Simulation summary

Calculations on the nitrogen vacancy next to a phosphorus atom occupying a silicon lattice site in β-trisilicon tetranitride (charge -3, spin 1/2, on the N site with 3 Si at a mean 1.74 Å, about Cs symmetry, nucleus: Si with 4 N at 1.72 to 1.74 Å, 4.52 Å from the atom with the most spin, mean of 2 alike) with HSE06 (remark: its atoms moved far from the named sites; the isotropic part lacks core polarization) yield a weakest principal silicon-29 hyperfine coupling of -14.3 MHz, a ²⁹Si A-tensor principal component of second-largest magnitude of -14.3 MHz and a ²⁹Si HF tensor principal value Aii (largest in magnitude) of -17.6 MHz.

Calculations on a vacancy of C in 4H-SiC (space group P63mc) (4H polytype, charge -1, spin 1/2, on the quasi-cubic site of C, about Cs symmetry, nucleus: Si with 4 C at 1.88 to 1.90 Å, 3.11 Å from the atom with the most spin, mean of 2 alike) with HSE06 (remark: the isotropic part lacks core polarization) yield a weakest principal silicon-29 hyperfine coupling of -23.2 MHz, a ²⁹Si A-tensor principal component of second-largest magnitude of -24.1 MHz and a ²⁹Si HF tensor principal value Aii (largest in magnitude) of -30.9 MHz.

Calculations on the silicon self-interstitial in elemental silicon (charge -1, spin 1/2, about C2v symmetry, nucleus: Si with 5 Si at 2.35 to 2.46 Å, 2.46 Å from the atom with the most spin, mean of 2 alike) with HSE06 (remark: probably depends on the cell's size; sensitive to the k-mesh; the isotropic part lacks core polarization) yield a weakest principal silicon-29 hyperfine coupling of 21.8 MHz, a ²⁹Si A-tensor principal component of second-largest magnitude of 22.8 MHz and a ²⁹Si HF tensor principal value Aii (largest in magnitude) of 24.3 MHz.

With HSE06, we obtain for a gold atom occupying a silicon lattice site in α-quartz silicon dioxide (charge -2, spin 1/2, about C1 symmetry, nucleus: Si with 4 O at 1.56 to 1.65 Å, 3.35 Å from the atom with the most spin) (remark: the isotropic part lacks core polarization) a weakest principal silicon-29 hyperfine coupling of -3.58 MHz, a ²⁹Si A-tensor principal component of second-largest magnitude of -4.08 MHz and a ²⁹Si HF tensor principal value Aii (largest in magnitude) of -9.76 MHz.